ScZrN2 (R-3m), spin-orbit: if heavy
functional: r2SCAN
logarithmic average phonon frequency ω_log: 39.3 meV
clean-limit London penetration depth (r2SCAN, with any spin-orbit correction): 37 nm
coherence length ξ of the defect-free superconductor from r2SCAN, with any correction for spin-orbit interaction: 186 nm
r2SCAN pairing gap variation over the Fermi surface, with spin-orbit correction if any: 36 %
r2SCAN λ⟨ω²⟩ with spin-orbit correction where applied: 1150 meV²

beta-SrSi2
functional: PBEsol
logarithmic average phonon frequency ω_log: 20.6 meV
λ_L (clean limit): 64 nm
superconducting coherence length in the clean limit: 4001 nm
λ × mean-squared phonon energy: 239 meV²

rock-salt HoS
functional: PBEsol
logarithmic average phonon frequency ω_log: 12.6 meV
λ_L (clean limit): 35 nm
superconducting coherence length in the clean limit: 372 nm
superconducting gap variation over the Fermi surface: 58 %
λ × mean-squared phonon energy: 195 meV²

cubic Laves phase CaRh2
functional: PBEsol
logarithmic average phonon frequency ω_log: 11.6 meV
λ_L (clean limit): 70 nm
superconducting coherence length in the clean limit: 9 nm
superconducting gap variation over the Fermi surface: 16 %
λ × mean-squared phonon energy: 253 meV²

Ti6O (P-31c)
functional: PBEsol
logarithmic average phonon frequency ω_log: 16.9 meV
λ_L (clean limit): 115 nm
superconducting coherence length in the clean limit: 339 nm
superconducting gap variation over the Fermi surface: 135 %
λ × mean-squared phonon energy: 218 meV²

Nb3WSe8 (Pm)
functional: PBEsol
logarithmic average phonon frequency ω_log: 11.7 meV
λ_L (clean limit): 133 nm
superconducting coherence length in the clean limit: 9 nm
superconducting gap variation over the Fermi surface: 120 %
λ × mean-squared phonon energy: 310 meV²

Y3Ir3Zn (Cmcm)
functional: PBEsol
logarithmic average phonon frequency ω_log: 11.3 meV
λ_L (clean limit): 84 nm
superconducting coherence length in the clean limit: 729 nm
λ × mean-squared phonon energy: 77 meV²

YAgSi (P-62m)
functional: PBEsol
logarithmic average phonon frequency ω_log: 17.9 meV
λ × mean-squared phonon energy: 72 meV²

ScHf2N3 (P-3m1)
functional: PBEsol
logarithmic average phonon frequency ω_log: 32.1 meV
λ_L (clean limit): 34 nm
superconducting coherence length in the clean limit: 318 nm
superconducting gap variation over the Fermi surface: 48 %

BaPd2In3 (Cmcm)
functional: PBEsol
logarithmic average phonon frequency ω_log: 8.7 meV
λ_L (clean limit): 67 nm
superconducting coherence length in the clean limit: 1678 nm
λ × mean-squared phonon energy: 51 meV²

Ba2AuIn5 (Amm2)
functional: PBEsol
logarithmic average phonon frequency ω_log: 6.5 meV
λ_L (clean limit): 72 nm
superconducting coherence length in the clean limit: 1371 nm
λ × mean-squared phonon energy: 37 meV²

CaPdIn (P-62m), spin-orbit: if heavy
functional: r2SCAN
logarithmic average phonon frequency ω_log: 10.1 meV
clean-limit London penetration depth (r2SCAN, with any spin-orbit correction): 52 nm
coherence length ξ of the defect-free superconductor from r2SCAN, with any correction for spin-orbit interaction: 685 nm
r2SCAN λ⟨ω²⟩ with spin-orbit correction where applied: 78 meV²

CuAl5 (P4/mmm)
functional: PBEsol
logarithmic average phonon frequency ω_log: 21.3 meV
λ_L (clean limit): 24 nm
superconducting coherence length in the clean limit: 2172 nm
λ × mean-squared phonon energy: 300 meV²

hcp Cd
functional: PBEsol
logarithmic average phonon frequency ω_log: 6.3 meV
λ_L (clean limit): 30 nm
superconducting coherence length in the clean limit: 8255 nm
λ × mean-squared phonon energy: 31 meV²

ScHfN2 (R-3m)
functional: PBEsol
logarithmic average phonon frequency ω_log: 38.7 meV
λ_L (clean limit): 35 nm
superconducting coherence length in the clean limit: 1136 nm
λ × mean-squared phonon energy: 952 meV²

LaAgIn5 (P4/mmm)
functional: PBEsol
logarithmic average phonon frequency ω_log: 8.1 meV
λ_L (clean limit): 45 nm
superconducting coherence length in the clean limit: 1147 nm
λ × mean-squared phonon energy: 51 meV²

NaCl-type PaAs
functional: PBEsol
logarithmic average phonon frequency ω_log: 11.3 meV
λ × mean-squared phonon energy: 15 meV²

PdAs2 (Pa-3)
functional: PBEsol
logarithmic average phonon frequency ω_log: 16.7 meV
λ × mean-squared phonon energy: 50 meV²

Pb2La4I3 (P-3m1)
functional: PBEsol
logarithmic average phonon frequency ω_log: 9.4 meV
λ × mean-squared phonon energy: 29 meV²

Ti2GeC MAX phase (P63/mmc)
functional: PBEsol
logarithmic average phonon frequency ω_log: 27.0 meV
λ × mean-squared phonon energy: 490 meV²

LaNbSi3 (P63/mmc)
functional: PBEsol
logarithmic average phonon frequency ω_log: 23.9 meV
λ_L (clean limit): 82 nm
superconducting coherence length in the clean limit: 102 nm
superconducting gap variation over the Fermi surface: 49 %
λ × mean-squared phonon energy: 487 meV²

Sc3Mg2Pd3 (P63/mcm)
functional: PBEsol
logarithmic average phonon frequency ω_log: 11.7 meV
λ_L (clean limit): 85 nm
superconducting coherence length in the clean limit: 167 nm
superconducting gap variation over the Fermi surface: 84 %
λ × mean-squared phonon energy: 136 meV²

PtTe5 (P2/m)
functional: PBEsol
logarithmic average phonon frequency ω_log: 10.0 meV
λ_L (clean limit): 55 nm
superconducting coherence length in the clean limit: 4572 nm
λ × mean-squared phonon energy: 55 meV²

ScPdGe (P-62m)
functional: PBEsol
logarithmic average phonon frequency ω_log: 13.4 meV
λ_L (clean limit): 67 nm
superconducting coherence length in the clean limit: 202 nm
superconducting gap variation over the Fermi surface: 33 %
λ × mean-squared phonon energy: 157 meV²

CaNiN (P42/mmc)
functional: PBEsol
logarithmic average phonon frequency ω_log: 31.4 meV
λ × mean-squared phonon energy: 151 meV²

Sc3ZrN3 (C2/m), spin-orbit: if heavy
functional: r2SCAN
logarithmic average phonon frequency ω_log: 36.7 meV
clean-limit London penetration depth (r2SCAN, with any spin-orbit correction): 70 nm
coherence length ξ of the defect-free superconductor from r2SCAN, with any correction for spin-orbit interaction: 1687 nm
r2SCAN λ⟨ω²⟩ with spin-orbit correction where applied: 644 meV²

YZr3N4 (R-3m), spin-orbit: if heavy
functional: r2SCAN
logarithmic average phonon frequency ω_log: 30.7 meV
clean-limit London penetration depth (r2SCAN, with any spin-orbit correction): 39 nm
coherence length ξ of the defect-free superconductor from r2SCAN, with any correction for spin-orbit interaction: 79 nm
r2SCAN pairing gap variation over the Fermi surface, with spin-orbit correction if any: 45 %
r2SCAN λ⟨ω²⟩ with spin-orbit correction where applied: 1075 meV²

Sr10Sb4O3 (I4/mmm)
functional: PBEsol
logarithmic average phonon frequency ω_log: 12.1 meV
λ_L (clean limit): 109 nm
superconducting coherence length in the clean limit: 2700 nm
λ × mean-squared phonon energy: 119 meV²

MoPt2 (Immm)
functional: PBEsol
logarithmic average phonon frequency ω_log: 16.3 meV
λ_L (clean limit): 39 nm
superconducting coherence length in the clean limit: 666 nm
superconducting gap variation over the Fermi surface: 228 %
λ × mean-squared phonon energy: 155 meV²

MgTi4N5 (Immm)
functional: PBEsol
logarithmic average phonon frequency ω_log: 36.0 meV
λ_L (clean limit): 48 nm
superconducting coherence length in the clean limit: 83 nm
superconducting gap variation over the Fermi surface: 52 %
λ × mean-squared phonon energy: 1153 meV²

Mo2Si (I4/mcm)
functional: PBEsol
logarithmic average phonon frequency ω_log: 20.4 meV
λ_L (clean limit): 52 nm
superconducting coherence length in the clean limit: 71 nm
superconducting gap variation over the Fermi surface: 48 %
λ × mean-squared phonon energy: 361 meV²

ordered Hf0.8Zr0.2N (R3m)
functional: PBEsol
logarithmic average phonon frequency ω_log: 26.2 meV
λ_L (clean limit): 65 nm
superconducting coherence length in the clean limit: 33 nm
superconducting gap variation over the Fermi surface: 73 %
λ × mean-squared phonon energy: 1237 meV²